{"compound": "orthorhombic AlB24Mn2Si3", "space_group": "Pmn21", "method": "r2SCAN meta-GGA", "bulk modulus K [GPa]": 165}
{"compound": "tetragonal AlAu2P3S12", "space_group": "P-42m", "method": "rev-vdW-DF2", "formation energy from the elements [eV per atom]": -0.26}
{"compound": "triclinic MgO6PdV2", "space_group": "P1", "method": "r2SCAN+U", "net magnetization [μ_B/atom]": 0.20}
{"compound": "tetragonal Mg3Na2Pb2(111) slab", "space_group": "P42/mcm", "method": "r2SCAN meta-GGA", "work function φ [eV]": 2.71}
{"compound": "rhombohedral Fe3MoO6", "space_group": "R-3", "method": "r2SCAN+U", "net magnetization [μ_B/atom]": 1.20}
{"compound": "ZrCoGe", "space_group": "P-62m", "method": "r2SCAN meta-GGA", "formation energy from the elements [eV per atom]": -0.67}
{"compound": "rhombohedral InSbSe3", "space_group": "R3m", "method": "r2SCAN+rVV10", "formation energy from the elements [eV per atom]": -0.43}
{"compound": "tetragonal La2Ni2Se5", "space_group": "P4/mmm", "method": "r2SCAN+rVV10", "cell volume per atom [Å^3/atom]": 21.3}
{"compound": "Al2Ge2O7", "space_group": "P2/m", "system": "(100) surface", "method": "r2SCAN meta-GGA", "surface energy [J m-2]": 1.07}
{"compound": "cubic Fe3Ni24Si5(111) slab", "space_group": "Pm-3m", "method": "r2SCAN meta-GGA", "surface energy [J m-2]": 2.10}
{"compound": "tetragonal Bi3ScSn2", "space_group": "P4/nmm", "method": "r2SCAN+rVV10", "computed band-gap energy [eV]": 0.00}
{"compound": "tetragonal B2MnMoNb", "space_group": "P4/mbm", "method": "r2SCAN meta-GGA", "maximum local magnetic moment [Bohr magnetons]": 2.85, "saturation magnetization [T]": 0.52, "Fermi-level spin polarization magnitude [%]": 32, "FM stabilisation energy against the most favourable competing order [meV per magnetic atom]": 7}
{"compound": "tetragonal Mn2Ni2SbSi", "space_group": "I-42d", "method": "r2SCAN meta-GGA", "cell volume per atom [Å^3/atom]": 15.3}
{"compound": "orthorhombic B2FeMn3(110) slab", "space_group": "Fmm2", "method": "r2SCAN meta-GGA", "surface energy [J m-2]": 2.38}
{"compound": "monoclinic Al2MnS5V", "space_group": "P2/m", "method": "HSE06 hybrid DFT", "computed minimum direct band gap [eV]": 2.01}
{"compound": "tetragonal FeMn3", "space_group": "P4/mmm", "method": "r2SCAN meta-GGA", "formation energy from the elements [eV per atom]": 0.05}
{"compound": "hexagonal Mn3O5Y", "space_group": "P63/mmc", "method": "r2SCANh", "maximum local magnetic moment [Bohr magnetons]": 4.01, "saturation magnetization [T]": 0.00, "FM stabilisation energy against the most favourable competing order [meV per magnetic atom]": -62}
{"compound": "orthorhombic NiPdSi", "space_group": "Pnma", "method": "r2SCAN meta-GGA", "shear modulus G [GPa]": 66, "modulus of elasticity [GPa]": 178}
{"compound": "MnPdPt", "space_group": "Pnma", "system": "(100) surface", "method": "r2SCAN meta-GGA", "surface energy [J m-2]": 1.81}
{"compound": "rhombohedral Bi2GeSe4", "space_group": "R-3m", "method": "r2SCAN+rVV10", "formation energy from the elements [eV per atom]": -0.36}
{"compound": "triclinic Bi2LaO6Sc", "space_group": "P1", "method": "r2SCAN+rVV10", "cell volume per atom [Å^3/atom]": 14.7}
{"compound": "orthorhombic CrRuY", "space_group": "Imma", "method": "r2SCAN meta-GGA", "bulk modulus K [GPa]": 113}
{"compound": "Li3O", "space_group": "P-3m1", "method": "r2SCAN meta-GGA", "volumetric mass density [g/cc]": 1.34, "energy relative to the most stable decomposition products [meV per atom]": 13, "E_coh [eV per atom]": 3.37, "DOS(E_F) [per eV per atom]": 0.12}
{"compound": "cubic Al3Bi4Ta3", "space_group": "I-43d", "method": "r2SCAN+rVV10", "volumetric mass density [g/cc]": 9.95, "energy relative to the most stable decomposition products [meV per atom]": 958, "E_coh [eV per atom]": 3.88, "DOS(E_F) [per eV per atom]": 0.74}